Computed values

HSE06 gives a (10-10) film of MgIn2As2 (about 10 Å thick (on the ordered crystal's own axes), with Ga for the outermost In) a work function of 5.32 eV.
HSEsol gives AuTa₂ (Fmmm) a DOS within ~0.2 eV of EF of 0.501 states/eV per atom and a mean Fermi velocity ⟨vF⟩ of 6.129 10⁵ m/s.